First-principles data

HSEsol run on PtS₂SeSnTe, atomically thin sheet finished: IP = 5.44 eV
LDA run on NbO₄Ta (space group Cm), atomically thin sheet, number of layers: 1 (remark: doubtful: it includes the strain energy of another functional's geometry) finished: formation energy per atom = -2.58 eV per atom
RPBE run on SnGe3 (space group R3m), (11-20) surface, 6.4 Å film, hydrogen-capped finished: calculated Eg = 1.00 eV
PET-OMat-S (machine-learned potential) run on BaKRbSr₅ (space group Amm2) finished: mean atomic volume = 61.0 Å³/atom
PET-OMat-S (machine-learned potential) run on Cr₂Te₄V (space group C2/m) finished: mean atomic volume = 24.4 Å³/atom
PET-OMat-S (machine-learned potential) run on Zn2SSe (space group R3m), Sb substituting for S, 1 in 7 finished: ΔE_sub = 2.51 eV
PBE run on PdPtSi₂(010) surface (space group Pmn2₁), slab thickness = 16.7 Å finished: D(E) averaged from about 0.2 eV below to about 0.2 eV above EF = 0.383 states/eV per atom
PBE run on LaPd2Sb2 (space group P4/nmm), Sr substituting for La, 1 in 6 (remark: doubtful: it includes the strain energy of another functional's geometry) finished: ΔE_sub = 0.36 eV
RPBE run on bcc iron(001) surface, slab thickness = 8.5 Å (remark: doubtful: it includes the strain energy of another functional's geometry) finished: specific surface energy = 2.33 J m⁻² [observed: Fe (Im-3m): mean surface energy 2 J/m²]
PBEsol run on HgSeTe₂Zn₂ (space group P3m1), manganese atom occupying a zinc lattice site (next to 3 Se and 1 Te), 1/8 substitution finished: unit cell dimension a = 4.308 Å, c lattice constant = 10.59 Å, mean dopant–neighbour distance over the 4 closest atoms = 2.611 Å, change in average atomic volume = 0.329 %
LDA run on NaO₂Sc (space group R-3m), cadmium atom occupying a sodium lattice site, 1-in-7 doping, with +4.5% equibiaxial strain parallel to (0001) finished: calculated widest band gap in the vicinity of the Fermi level = 2.655 eV, calculated HOMO-LUMO energy gap ΔEHL = 0.000 eV
PBE0@PBE run on MgCdSSe (space group P3m1) finished: calculated direct band gap = 2.983 eV
rev-vdW-DF2 run on Ge₂SSe (space group Pmn2₁), gallium atom occupying a germanium lattice site (next to 3 S), 1/16 substitution finished: unit cell dimension a = 3.744 Å, unit-cell edge length b = 10.65 Å, c lattice constant = 4.449 Å, mean dopant–neighbour distance over the 3 closest atoms = 2.480 Å, change in average atomic volume = -0.620 %
LDA run on lead selenide (space group Cmcm), atomically thin sheet, N = 3 layers finished: IP = 4.56 eV
PBE run on rubidium hexafluoroarsenate(11-20) surface (space group R-3), slab thickness = 7.8 Å finished: IP = 9.44 eV
r2SCAN+D3(BJ) run on w-BN (space group P63mc), C substituting for N, 1 in 18 (remark: doubtful: it includes the strain energy of another functional's geometry) finished: ΔE_sub = 4.71 eV